DFT results

At the r²SCAN+rVV10 level, one O2 molecule on free-standing monolayer 1H-MoS2 with one S vacancy in the upper face (remark: r2SCAN+rVV10 missed its lab check on the few such cases measured; the molecule can also react with the sheet) shows an adsorption energy (in its physisorption well on the upper side, negative if bound) of -0.168 eV. According to ωB97M-V//r²SCAN+rVV10, AlMe3 adsorbed on amorphous InGaZnO4 with 6.9 OH per nm² (0.86 intact molecules per nm²) (remark: not checked against measurements; one small patch, and a learned potential made the glass; the surface is metastable, as it has a lower form; at best metastable, as a reacted form is lower in r2SCAN+rVV10) has an energy of adsorption from one-half of an isolated hexamethyldialuminum molecule of -1.30 eV. According to BEEF-vdW on rescaled rev-vdW-DF2 geometries, O/Ru(0001) (most favorable site, 1.7 O atoms nm⁻²) (remark: the same calculation in rev-vdW-DF2 missed its lab check on pure metals) has a binding energy of O on the surface with respect to gaseous H2O − H2 (negative when exothermic) of -0.45 eV. According to RPBE-D3//r²SCAN+rVV10, AlCl3 adsorbed on bare monoclinic HfO2(001) (coverage 0.95 per nm², intact) (remark: not checked against measurements; the surface is metastable, as it has a lower form; at best metastable, as a reacted form is lower in r2SCAN+rVV10) has an adsorption energy referenced to half a gas-phase Al2Cl6 molecule of -1.98 eV. According to r²SCAN+rVV10, AlMe3 adsorbed on bare hexagonal La2O3(0001) (0.83 intact molecules per nm²) (remark: not checked against measurements) has an energy of adsorption from one-half of an isolated hexamethyldialuminum molecule of -1.99 eV. According to ωB97M-V//r²SCAN+rVV10, the reaction InCH3(g) → InCH3* (adsorption of a growth species) on H-covered AlN(0001)-2×2 with N adatoms (1.00 nm² cell) (remark: not checked against measurements; a bond of the slab itself opens) has an adsorbate binding energy Eb (negative if bound) of -1.47 eV. According to HSE06-D3(BJ) on r²SCAN+rVV10 geometries, one CH4 molecule on free-standing nanoporous graphene (one C6 ring removed, 6 pore-edge C atoms replaced by O) (remark: r2SCAN+rVV10 missed its lab check on the few such cases measured) has an Ead at the equilibrium physisorption distance (negative means bound) of -0.144 eV. According to ωB97M-V//r²SCAN+rVV10, AlCl3 adsorbed on hydroxylated α-Al2O3(1-102), with 4.1 terminal OH and 4.1 bridging OH per nm² (coverage 0.82 per nm², intact) (remark: not checked against measurements; partly dissociated, with a bond stretched by over 18%; a bond of the surface opens) has an adsorption energy referenced to half a gas-phase Al2Cl6 molecule of -2.82 eV. According to r²SCAN+rVV10, AlMe3 adsorbed on GaN(0001), with H on three in four of the top Ga atoms (0.95 intact molecules per nm²) (remark: not checked against measurements; the slab has an unscreened polarization field; a bond of the surface opens) has an energy of adsorption from one-half of an isolated hexamethyldialuminum molecule of -1.17 eV. According to rev-vdW-DF2//r²SCAN+rVV10, AlMe3 adsorbed on fluorinated wurtzite ZnO(10-10), with 11.9 F per nm² (0.75 intact molecules per nm²) (remark: not checked against measurements; the surface is metastable, as it has a lower form; a bond of the surface opens) has an energy of adsorption from one-half of an isolated hexamethyldialuminum molecule of -1.05 eV. At the rev-vdW-DF2//r²SCAN+rVV10 level, AlCl3 on am-Ta2O5 with a surface OH concentration of 4.7×10¹⁴ cm⁻² (0.79 intact molecules per nm²) (remark: not checked against measurements; partly dissociated, with a bond stretched by over 18%; one small patch, and a learned potential made the glass; the surface is metastable, as it has a lower form) shows an adsorption energy referenced to half a gas-phase Al2Cl6 molecule of -1.65 eV. According to r²SCAN+rVV10, the reaction Sb2(g) → Sb2* (adsorption of a growth species) on clean Si(001)-2×1 (2.36 nm² cell) (remark: not checked against measurements) has an adsorbate binding energy Eb (negative if bound) of -4.68 eV. According to RPBE-D3//r²SCAN+rVV10, AlMe2Cl adsorbed on bare Ge(100), with buckled dimers (p(2×2)) (0.78 intact molecules per nm²) (remark: the same calculation in r2SCAN+rVV10 missed its lab check; at best metastable, as a reacted form is lower in r2SCAN+rVV10) has an E_ads (vs. ½ [AlMe2Cl]2) of -0.62 eV. According to rev-vdW-DF2//r²SCAN+rVV10, AlMe2Cl adsorbed on α-quartz SiO2(0001) with 9.7 F per nm² (0.70 intact molecules per nm²) (remark: not checked against measurements; at best metastable, as a reacted form is lower in r2SCAN+rVV10) has an E_ads (vs. ½ [AlMe2Cl]2) of 0.22 eV. According to BEEF-vdW on rescaled rev-vdW-DF2 geometries, H* on Al/Ir-terminated IrAl(110) (most favorable site, 2.0 H atoms nm⁻²) (remark: the same calculation in rev-vdW-DF2 missed its lab check on pure metals) has an adsorption energy of H relative to ½ H2(g) (negative = exothermic) of -0.42 eV. According to HSE06-D3//r²SCAN+rVV10, AlMe3 adsorbed on InP(100)-(2×2), ending in P dimers with one H each (0.72 intact molecules per nm²) (remark: not checked against measurements; at best metastable, as a reacted form is lower in r2SCAN+rVV10) has an energy of adsorption from one-half of an isolated hexamethyldialuminum molecule of -0.76 eV. According to HSE06-D3//r²SCAN+rVV10, AlMe2Cl adsorbed on amorphous Si3N4 with 4.3 F and 4.3 NH per nm² (0.86 intact molecules per nm²) (remark: not checked against measurements; one small patch, and a learned potential made the glass; the surface is metastable, as it has a lower form) has an E_ads (vs. ½ [AlMe2Cl]2) of -0.73 eV. According to rev-vdW-DF2, P_ad on Al3Ta(110) (Al termination) (most favorable site, 1.4 P atoms nm⁻²) (remark: this method missed its lab check on pure metals) has a phosphorus adsorption energy ΔE_ads referenced to PH3(g) − 3/2 H2(g) (negative values are exothermic) of -0.90 eV. At the rev-vdW-DF2 on r²SCAN+rVV10 geometries level, one H2 molecule on free-standing monolayer 1H-WSe2 with one Se vacancy in the upper face (remark: r2SCAN+rVV10 missed its lab check on the few such cases measured; the molecule can also react with the sheet) shows an adsorption energy (in its physisorption well on the upper side, negative if bound) of -0.087 eV. At the rev-vdW-DF2 level, trimethylaluminium on clean TiN(100) (0.86 intact molecules per nm²) (remark: the same calculation in r2SCAN+rVV10 missed its lab check) shows an energy of adsorption from one-half of an isolated hexamethyldialuminum molecule of -1.36 eV. At the rev-vdW-DF2 level, O/Pt(111) (most favorable site, 2.1 O atoms nm⁻²) (remark: this method missed its lab check on pure metals) shows a binding energy of O on the surface with respect to gaseous H2O − H2 (negative when exothermic) of 1.07 eV. At the BEEF-vdW on rescaled rev-vdW-DF2 geometries level, C_ad on CoSi2(111) (Si termination) (most favorable site, 2.0 C atoms nm⁻²) (remark: the same calculation in rev-vdW-DF2 missed its lab check on pure metals; the thin clean slab is slightly more stable with its upper planes slid) shows an E_ads = E(slab + C) − E(slab) − [E(CH4, gas) − 2 E(H2, gas)] of 3.27 eV. At the RPBE-D3(0) on r²SCAN+rVV10 geometries level, one Ne atom on free-standing monolayer h-BN with a four-atom hole (one N and its three neighbours) whose 6 rim atoms each carry one H (remark: r2SCAN+rVV10 missed its lab check on the few such cases measured) shows an Ead at the equilibrium physisorption distance (negative means bound) of -0.046 eV. At the RPBE-D3//r²SCAN+rVV10 level, AlMe3 adsorbed on bare 4H-SiC(11-20) (0.93 intact molecules per nm²) (remark: the same calculation in r2SCAN+rVV10 missed its lab check) shows an energy of adsorption from one-half of an isolated hexamethyldialuminum molecule of -2.43 eV.